{"formula": "tetragonal Ir₂CaSiGe", "sg": "No. 107", "xc": "DFT-HSE06", "lowest optical phonon frequency at Γ (imaginary shown as negative) [cm-1]": 127.4}
{"formula": "tetragonal ordered Pd₂Ge₀.₅Si₀.₅", "sg": "No. 99", "xc": "DFT-r2SCAN", "phonon-limited in-plane resistivity ρ_ab at 300 K [μΩ cm]": 25.49, "phonon-limited resistivity along the c axis at 300 K [μΩ cm]": 31.56, "electron-phonon coupling parameter": 0.265, "electronic MFP λ_e (T = 300 K) [nm]": 12.41}